Simulation summary

Compound & Space group & Case & Functional & Remark & ⁴⁷Ti quadrupolar coupling constant [MHz] \\
\hline
rutile TiO2 & P4_2/mnm & tungsten dopant on a titanium site, charge +1, spin 1/2, about D2h symmetry, nucleus: Ti with 6 O at 1.93 to 1.99 Å, 2.98 Å from the atom with the most spin, mean of 2 alike & PBEsol on HSE06 geometries & not checked against measurements & -10.3 \\